Simulation summary

At the DFT-LDA level, C6Cr23 (#225) (remark: doubtful: it includes the strain energy of another functional's geometry) shows a formation enthalpy of -0.12 eV/atom. In experiments on it, the formation enthalpy is -364.84 kJ/mol, or -0.13039 eV/atom. At the r2SCAN meta-GGA level, B6Nb2Y (#191) shows a formation enthalpy of -0.74 eV/atom. According to DFT (PBEsol), PdPtSb2 (10-10) (#164) (7.1 Å film) has a γ_surf of 0.83 J/m^2. According to SCAN+rVV10, yttrium hexaboride (110) (#221) (14.4 Å film) has a DOS near EF (about ±0.2 eV) of 0.172 states/eV per atom. According to r2SCAN meta-GGA, a neutral N-on-Ga antisite (site 1 of 3) in Ga3Al3NAs5 (Pm) (24-atom cell) has a DOS near EF (about ±0.4 eV) of 0.073 states/eV per atom. At the DFT (PBEsol) level, the point defect Ga_Zn (site 3 of 3) in CaZn11 (#141) (1 in 22) shows a substitution energy E_sub of 0.13 eV. At the SCAN level, the neutral point defect Pt_S (site 5 of 5) in Pt2S7Sn2Te (#8) (24-atom cell, from the pure elements) (remark: doubtful: it includes the strain energy of another functional's geometry) shows a formation energy of 1.81 eV. At the r2SCAN meta-GGA level, Fe4Ni7Pd (001) (#2) (12.3 Å film) shows a DOS near EF (about ±0.2 eV) of 0.793 states/eV per atom, a spin polarization near EF of -61.29 % and a maximum local spin moment of 3.303 Bohr magnetons. At the DFT-LDA level, wurtzite aluminum phosphide (11-20) (#186) (11.6 Å film) shows an electron affinity (EA) of 4.09 eV. According to HSE06 hybrid DFT, NaBeZn3P3 (Cm) has a calculated Eg of 1.00 eV. At the r2SCAN meta-GGA level, Cs3O2S2V (100) (#44) (9.8 Å film) shows an E_vac − E_VBM of 4.62 eV. At the HSE06 hybrid DFT level, AsBa3Br2Cl (#123) shows a calculated Eg of 1.58 eV.